the reaction Mo(N(CH3)2)4(g) + 8 HCOOH(g) → Mo(s) + 16 CO(g) + 20 H2(g) + 2 N2(g) / ωB97M(2) with measured sublimation enthalpies (remark: the same calculation in ωB97M-V missed its lab check) / enthalpy of reaction at 298 K: 12.39 eV
InGaZnO4 in P2/m, Rh on Ga's site, with its cations ordered, net spin 1 μB at charge +1 and 2 μB at charge 0 / HISS (remark: such values missed their lab check) / PL FWHM (0 K, electron capture, initial charge +1): 0.57 eV
clean Ru(0001), band of the Al-Cl stretch of Cl bonded to Al and Ru (one mode per cell) at the reacting site after the step AlCl3 → AlCl2* + Cl*, simulation cell of 1.0 nm² / rev-vdW-DF2 (remark: not checked against measurements; the product may have lower forms) / infrared intensity per cell for polarization perpendicular to the surface: 5.0 km/mol
cyclo[CH2CH2CH2CHCH] adsorbed on Mo/Si-terminated tetragonal MoSi2(110) / rev-vdW-DF2 / shortest C–Si bond length between adsorbate and surface: 1.93 Å / shortest C–Mo bond length between adsorbate and surface: 2.60 Å / shortest H–Mo bond length between adsorbate and surface: 2.06 Å / C-H bond length of the adsorbed species: 1.15 Å / longest carbon-carbon bond length in the adsorbate: 1.56 Å
AlN (wurtzite), O content 6.25% of anion sites, compensating cation vacancies 2.08% of cation sites, (0001) thin film biaxially strained by +3%, Al₄₇N₄₅O₃ simulation cell / r2SCAN+rVV10 (remark: this method missed its lab check) / electromechanical coupling coefficient k_t²: 15.5 %
4H-SiC in P63mc, interstitial Cu, 4H polytype, charge +1, no free-carrier scattering, 1e20 defects/cm³, averaged over directions / HSE06 (partly with r2SCAN force constants) + T-matrix and Boltzmann transport (remark: the same calculation in r2SCAN missed its lab check on dopants that give free carriers; the defect's scattering is probably a little low; from a small supercell, whose images affect the defect strongly) / phonon thermal conductivity k_ph at 300 K for a Casimir length of 20 nm: 25.9 W m⁻¹ K⁻¹ / phonon thermal conductivity k_ph at 300 K for a Casimir length of 100 nm: 55.8 W m⁻¹ K⁻¹ / phonon thermal conductivity k_ph at 300 K for a Casimir length of 1000 nm: 95.0 W m⁻¹ K⁻¹
a-SiO₂ with 4.1 OH/nm², etch step (*O)3Si(OH) + HF(g) + NH3(g) → (*O)2SiF(OH) + *OH + NH3(g) (HF breaking the Si-O back bond, with NH3 as the proton's relay), 1.45 nm² cell, Si site starting with 1.60, 1.63, 1.64 and 1.64 Å bonds to O / RPBE//r2SCAN+rVV10 (remark: not checked against measurements; a better way to the gas may need less; one patch of a glass that a learned potential made; one site of one small amorphous model; the surface is metastable, as it has a lower form) / energy of the desorbed gaseous product relative to its adsorbed state: 0.37 eV
MoO₂Cl₂ on fluorinated monoclinic ZrO₂(-111) with 18.0 F/nm², molecularly adsorbed at 0.75 per nm² / HSE06-D3//r2SCAN+rVV10 (remark: not checked against measurements; the surface is metastable, as it has a lower form; a bond of the surface opens) / E_slab+ads − E_slab − E_ads,free: -1.20 eV
fluorinated wurtzite ZnO(10-10) with 11.9 F/nm², reaction Zn(OiPr)2* → Zn vacancy + Zn(OiPr)2(g) at a top Zn atom (originally bonded to 4 F and 1 O), cell area 1.34 nm² / r2SCAN+rVV10 (remark: not checked against measurements; the surface is metastable, as it has a lower form) / ΔE_des of the etch product: 3.66 eV
gaseous PtF2⁺, quartet, cation of: platinum difluoride / ωB97X-D3(BJ) / harmonic wave number ν̃ of vibration 1 of 4 in order of increasing energy: 164 cm-1 / harmonic wave number ν̃ of vibration 2 of 4 in order of increasing energy: 165 cm-1 / harmonic wave number ν̃ of vibration 3 of 4 in order of increasing energy: 766 cm-1 / harmonic wave number ν̃ of vibration 4 of 4 in order of increasing energy: 812 cm-1
clean Cu(111), ordered monolayer of the carboxylic acid C12H25NO2 (R-COOH → RCOO* + ½ H2, R = 11-aminoundecyl), molecules packed at 3.64 per nm², 1 to a cell / rev-vdW-DF2 (remark: this kind of calculation missed its lab check; such changes were mostly too negative) / coating-induced work function change: -1.55 eV
β-Si₃N₄(0001) surface terminated with 6.0 OH nm⁻² and 6.0 NH nm⁻², 3-hexyne adsorbed, supercell area of 1.50 nm² / transition-state theory on rev-vdW-DF2//r2SCAN+rVV10 (remark: not checked against measurements; the slab has a lower form) / Arrhenius activation energy for molecular desorption (250 °C): 0.46 eV / log10 k_des (k_des in s⁻¹) for desorption of the intact molecule at 150 °C: 11.4 / log10 k_des (k_des in s⁻¹) for desorption of the intact molecule at 250 °C: 12.5
nitrogen-doped Hf₀.₅Zr₀.₅O₂, monoclinic P21/c polymorph, 6.25% anion-site substitution, 3.12% of O sites vacant as compensation, 0 GPa, Hf₁₆Zr₁₆O₅₈N₄ quasirandom supercell, single configuration / r2SCAN (remark: not checked against measurements) / ΔE relative to the polar Pca2_1 phase: -59.7 meV per formula unit
cleavage of the Ga–O bond in the Ga(OH)₂(H₂O)–OIn(OH)₂(H₂O) cluster (a model of In, Ga, Zn or Sn oxide, e.g. IGZO or ITO) by aqueous HCl, explicit solvation by 3 extra waters, 1 molar etchant in preassociated form, bond from metal to entering group formed first / ωB97M-V/SMD//B3LYP-D4 (remark: this method missed its lab check; the vibrations don't confirm a saddle; includes the metal's uptake of water; the metal may hold too few waters; forms with a further bridge, which can be much lower, were left out) / electronic energy of TS1 (Ga–Cl bond formation) relative to the isolated reactants: -138.8 kJ mol⁻¹
splitting of TeH(g) into atomic tellurium and atomic hydrogen / B2GP-PLYP-D3(BJ)//ωB97X-D3(BJ) (remark: not checked against measurements) / bond dissociation energy at 0 K: 2.64 eV
Ti-substituted BaTiO₃ perovskite (1 Ti replacing Ba, 1 Ba vacancy, 8-f.u. cell), lowest-energy config. found, stress = 0, SG Pm, pseudocubic a ≤ b ≤ c, single domain, 0 K, const. strain / PBEsol (remark: the same calculation in r2SCAN+rVV10 missed its lab check; the cell is polar, so this may be a frozen ferroelectric's response) / mean static dielectric constant ε_0: 49.4 / ε_a(0): 88.1 / static permittivity ε_b: 44.8 / zero-frequency relative permittivity for E ∥ c: 15.4
wurtzite AlN in P6₃mc, No. 186, K substitutional on Al (K_{Al}), net charge -2 per defect, number density 1 x 10^20/cm^3, scattering by free charge carriers excluded / r2SCAN + T-matrix and Boltzmann transport (remark: this method missed its lab check on dopants that give free carriers; the defect's scattering is probably a little low) / mean phonon relaxation rate due to defect scattering at 2 THz: 2.1 ns⁻¹ / mean phonon relaxation rate due to defect scattering at 3 THz: 31 ns⁻¹ / mean phonon relaxation rate due to defect scattering at 4 THz: 410 ns⁻¹ / mean phonon relaxation rate due to defect scattering at 6 THz: 130 ns⁻¹ / mean phonon relaxation rate due to defect scattering at 8 THz: 120 ns⁻¹ / mean phonon relaxation rate due to defect scattering at 12 THz: 130 ns⁻¹
Pd₂LuGe in Pnma, No. 62, r2SCAN-relaxed structure, c < b < a / PBEsol / ⟨v_F⟩: 3.94 ×10⁵ m/s
a-TiO₂ (4.1 OH/nm²), reaction C2H5O* → C2H4 + O* + H* at a full inhibitor layer of ethanol (bound by EtOH + OH* → C2H5O* + H2O; 4.1 per nm²), supercell area of 1.46 nm² / rev-vdW-DF2//r2SCAN+rVV10 (remark: r2SCAN+rVV10 missed its lab check on layers' densities and losses; one patch of a glass that a learned potential made) / energy barrier: 1.57 eV / energy of reaction to the adsorbed products: 0.32 eV / reaction energy to the separated products: 0.70 eV / energy cost of desorbing the volatile by-product: 0.38 eV
diamond cubic Si in Fd-3m, interstitial Hf, charge +1, spin 3/2, about Td symmetry, nucleus: Si with 4 Si at 2.34 to 2.46 Å and 1 Hf at 2.80 Å, 2.8 Å from the atom with the most spin, mean of 6 alike / DD-PBE0 on HSE06 geometries (remark: the isotropic part lacks core polarization) / isotropic HFCC of ²⁹Si: 0.35 MHz / axial component b of the ²⁹Si hyperfine tensor (A∥ = a + 2b): -3.78 MHz
reaction CCCC* → 2 C2* on Al-terminated γ-TiAl(110) / RPBE//rev-vdW-DF2 (remark: not checked against measurements) / reaction energy at infinite separation of the adsorbed species: 0.25 eV
outward diffusion of N at the ferromagnetic Co(0001) surface, nitrogen at 2.1 atoms per nm², moving from its lowest energy minimum at depths of 2.15 to 4.3 Å to its lowest at depths up to 2.15 Å / rev-vdW-DF2 + harmonic transition-state theory / common logarithm of the first-order rate constant (s⁻¹) at 200 °C: -2.9 / common logarithm of the first-order rate constant (s⁻¹) at 300 °C: -0.1 / common logarithm of the first-order rate constant (s⁻¹) at 400 °C: 1.8
hydroxylated (-111) surface of monoclinic HfO₂ with 2.3 terminal and 2.3 bridging OH groups per nm², N atom (bonded to 2 C and Si, and to Hf of the surface) of intact adsorbed SiMe2(NMe2)2, coverage = 0.76/nm2 / PBEsol ΔSCF on r2SCAN+rVV10 geometries (remark: not checked against measurements) / N 1s core-level shift with respect to N bound to 2 C and Si in gaseous bis(dimethylamino)dimethylsilane: 0.36 eV
Hf₂Si in I4/mcm, No. 140, Si-on-Hf antisite defect (Si_{Hf}) / PBEsol + dilute-defect thermodynamics (remark: not checked against measurements) / low-temperature effective formation energy at exact stoichiometry: 2.58 eV